Simulation summary

Within DD-PBE0, an interstitial O2 molecule in amorphous InGaZnO4 of low density (5.24 g/cm³) (mean over sites beside voids) (remark: a learned potential made the glass; not checked against measurements, and a related check on crystals missed) is found to have a transition level below conduction band (0/-2) of 0.84 eV, a transition level below conduction band (0/-1) of 0.80 eV and a transition level below conduction band (-1/-2) of 0.86 eV.